Simulation summary

Q: What does r²SCAN give for bcc Mo symmetric tilt Σ9 (221)/[1-10] GB with In solute (substituting for Mo 2.3 Å from the boundary plane, one solute atom per 0.89 nm²) (remark: this method missed its lab check)?
A: The E_seg relative to a substitutional site in bulk Mo (negative if bound) is -0.64 eV.